First-principles data

formula & method & distance to the closest Ag atom at the energetically most favorable site [Å] & adsorption height at the most stable site, measured from the clean surface's topmost atom [Å] & Bader charge at the most stable site [e] & adatom local spin magnetic moment, magnitude, by Hirshfeld analysis at the energetically most favourable site [Bohr magnetons] \\
\hline
C adatom on Ag(100) & r²SCAN+rVV10 & 2.14 & 0.26 & -0.71 & 0.00 \\